## gallium antimonide, defect pair of a Si-on-Sb substitution and interstitial H, charge 0, C3v symmetry, atom: the defect's H, with 1 Si and 1 Ga as neighbours
DFT (r2SCAN) results
Si-H-Ga angle: 180 degrees